Computed values

When the reaction Si(NCO)4 → Si(NCO)3* + NCO* on bare ruthenium(0001) (A = 1.01 nm² per cell) is calculated with rev-vdW-DF2//r2SCAN+rVV10 (remark: r2SCAN+rVV10 missed its lab check on barriers; a lower path may exist), the activation barrier from the adsorbed state is 0.94 eV and the apparent barrier (transition state vs. separated reactants) is -1.44 eV.

When the reaction Hf(MeCp)2Me2 → Hf(MeCp)2Me* + Me* (Hf(MeCp)2Me2 = dimethylbis(methylcyclopentadienyl)hafnium) on bare Cu(111) (1.48 nm² cell) is calculated with optB88-vdW//r2SCAN+rVV10 (remark: r2SCAN+rVV10 missed its lab check on barriers), the activation barrier from the adsorbed state is 0.92 eV and the apparent barrier (transition state vs. separated reactants) is -0.10 eV.

When the reaction RuCp2 → Ru(C5H5)* + C5H5* (RuCp2 = bis(cyclopentadienyl)ruthenium) on Si0.5Ge0.5(100)-2×1 surface with one hydrogen atom bonded to each end of every dimer (A = 1.22 nm² per cell) is calculated with optB88-vdW//r2SCAN+rVV10 (remark: r2SCAN+rVV10 missed its lab check on barriers; a lower path may exist; one random arrangement of the alloy; other bonds change too; the saddle covers only part of the step), the activation barrier from the adsorbed state is 2.81 eV and the apparent barrier (transition state vs. separated reactants) is 2.12 eV.

When the reaction Ru(tmm)(CO)2* + H2 → RuH(CO)2(tmm·H)* (and then RuC6H8O2 leaves to the gas) on amorphous HfO2 with 6.7 OH per nm², carrying the product of Ru(tmm)(CO)3 → Ru(tmm)(CO)2* + CO (A = 1.19 nm² per cell) is calculated with optB88-vdW//r2SCAN+rVV10 (remark: not checked against measurements; one patch of a glass that a learned potential made), the activation barrier from the adsorbed state is 0.71 eV, the apparent barrier (transition state vs. separated reactants) is 0.55 eV, the reaction energy to the adsorbed products relative to the separated reactants (annealed surface) is -0.69 eV, the annealed-surface reaction energy, separated reactants to separated products is 0.19 eV and the by-product desorption energy is 0.88 eV.

We ran HSE06-D3(BJ)//r2SCAN+rVV10 on the reaction C6H11* + H2 → C6H12 + H* at a full inhibitor layer of 3-hexyne (bound by hexyne + H* → C6H11*; 2.7 per nm²) on a-MoO3 surface (4.1 OH nm⁻²) representing the native oxide of molybdenum (A = 1.46 nm² per cell) (remark: r2SCAN+rVV10 missed its lab check on layers' densities and losses; one patch of a glass that a learned potential made) and found that its activation barrier from the adsorbed state is 1.75 eV, its apparent barrier (transition state vs. separated reactants) is 1.63 eV and its ΔE_rxn (separated reactants → separated products) is -0.22 eV.

We ran optB88-vdW//r2SCAN+rVV10 on the reaction Mo(PhEt)2 → Mo(PhEt)* + PhEt (Mo(PhEt)2 = bis(ethylbenzene)molybdenum) on TiN(111), with a full layer of O in the places of the next N, and H on one O in three (1.62 nm² cell) (remark: r2SCAN+rVV10 missed its lab check on barriers; from a constrained structure, not a true saddle; its electronic state is in doubt) and found that its activation barrier from the adsorbed state is 2.97 eV and its apparent barrier (transition state vs. separated reactants) is 1.46 eV.

We ran r2SCAN+rVV10 on the reaction O-H* + Ru(EtCp)2 → O-Ru(EtCp)* + EtCpH (Ru(EtCp)2 = bis(ethylcyclopentadienyl)ruthenium) at a full inhibitor layer of butylphosphonic acid (bound by BuPO3H2 + OH* → PC4H10O3* + H2O; 3.8 per nm²), less one molecule per cell, on disordered RuO2 layer on Ru(0001), with 3.8 OH per nm² (a model of ruthenium's native oxide) (1.57 nm² cell) (remark: not checked against measurements; from a constrained structure, not a true saddle; one patch of a glass that a learned potential made; the reference layer relaxed to a lower form) and found that its activation barrier from the adsorbed state is 5.56 eV.

We ran ωB97M-V//r2SCAN+rVV10 on the reaction Ru(C5H5)(CO)2* + H2 → RuH(C5H5)(CO)2* + H* (with that H on an atom that held the fragment) on β-Si3N4(0001) with 6.0 OH and 6.0 NH per nm², carrying the product of O-H* + RuCpEt(CO)2 → O-Ru(C5H5)(CO)2* + C2H6 (A = 1.50 nm² per cell) (remark: not checked against measurements; the slab has a lower form) and found that its activation barrier from the adsorbed state is 1.46 eV and its apparent barrier (transition state vs. separated reactants) is 1.36 eV.

We ran optB88-vdW//r2SCAN+rVV10 on the reaction MoO2Br* + H2 → (MoO2Br·H2)* (with its H-H bond parted) on amorphous WO3 with 4.1 OH per nm² (a model of tungsten's native oxide), carrying the product of O-H* + MoO2Br2 → O-MoO2Br* + HBr (1.46 nm² cell) (remark: not checked against measurements; a spin crossing wasn't calculated; one patch of a glass that a learned potential made; the path was followed in a higher electronic state) and found that its activation barrier from the adsorbed state is 1.86 eV and its apparent barrier (transition state vs. separated reactants) is 1.72 eV.

We ran RPBE//r2SCAN+rVV10 on the reaction Ru(tmm)(CO)3 → Ru(tmm)(CO)2* + CO* (Ru(tmm)(CO)3 = tricarbonyl(trimethylenemethane)ruthenium) on Mo(110) + (2×1)-O(3-fold hollow) at θ = 1/2 (A = 1.12 nm² per cell) (remark: r2SCAN+rVV10 missed its lab check on barriers; a lower, reacted state exists) and found that its activation barrier from the adsorbed state is 0.22 eV.

We ran rev-vdW-DF2//r2SCAN+rVV10 on the reaction Ru(dmbd)(CO)3 → Ru(dmbd)(CO)2* + CO (Ru(dmbd)(CO)3 = tricarbonyl(2,3-dimethylbutadiene)ruthenium) on a-Al2O3 with 7.2 F/nm² (A = 1.11 nm² per cell) (remark: r2SCAN+rVV10 missed its lab check on barriers; one patch of a glass that a learned potential made; the slab has a lower form) and found that its activation barrier from the adsorbed state is 1.55 eV and its apparent barrier (transition state vs. separated reactants) is 0.47 eV.

We ran HSE06-D3(BJ)//r2SCAN+rVV10 on the reaction Si-H* + HfCp(NMe2)3 → Si-NMe2* + HfH(C5H5)(NMe2)2 (HfCp(NMe2)3 = (cyclopentadienyl)tris(dimethylamido)hafnium) on SiO2(101) in the α-cristobalite phase functionalized with Si-H groups at 4.9 nm⁻² (A = 1.63 nm² per cell) (remark: r2SCAN+rVV10 missed its lab check on barriers) and found that its activation barrier from the adsorbed state is 0.71 eV and its apparent barrier (transition state vs. separated reactants) is -0.05 eV.

When the reaction C11H26NSi* + H2O → C11H27NOSi + H* at a full inhibitor layer of (dimethylamino)dimethyl(octyl)silane (bound by SiMe2(nOct)(NMe2) → SiC11H26N* + CH3*; 1.3 per nm²) on bare W(110) (1.48 nm² cell) is calculated with r2SCAN+rVV10 (remark: this method missed its lab check on layers' densities and losses; crowded by its periodic images; the adsorbed and transition states count from slightly different forms of the surface; the reference surface relaxed to a lower form), the activation barrier from the adsorbed state is 1.37 eV.

We ran rev-vdW-DF2//r2SCAN+rVV10 on the reaction O-H* + MoOCl4 → O-MoOCl3* + HCl on amorphous InGaZnO4 with 6.9 OH per nm² (1.16 nm² cell) (remark: r2SCAN+rVV10 missed its lab check on barriers; a higher saddle may lie on the way; an unconfirmed saddle; includes a rearrangement of the surface; one patch of a glass that a learned potential made; the adsorbed molecule has a nearly broken bond; the slab has a lower form) and found that its activation barrier from the adsorbed state is 1.66 eV.

When the reaction Ru(dmbd)(CO)3 → RuC9H10O3* (in which the surface's O-H bond parts; Ru(dmbd)(CO)3 = tricarbonyl(2,3-dimethylbutadiene)ruthenium) on hydroxylated hexagonal La2O3(0001), with 10.0 OH per nm² (1.20 nm² cell) is calculated with r2SCAN+rVV10 (remark: this method missed its lab check on barriers; the slab has a lower form; the surface has many forms, and lower ones may exist), the activation barrier from the adsorbed state is 0.56 eV and the apparent barrier (transition state vs. separated reactants) is -0.28 eV.

We ran optB88-vdW//r2SCAN+rVV10 on the reaction RuCp2 → C10H9Ru* + H* (by C-H scission; RuCp2 = bis(cyclopentadienyl)ruthenium) on pristine TiC(100) (A = 1.21 nm² per cell) (remark: r2SCAN+rVV10 missed its lab check on barriers) and found that its activation barrier from the adsorbed state is 0.99 eV and its apparent barrier (transition state vs. separated reactants) is 0.29 eV.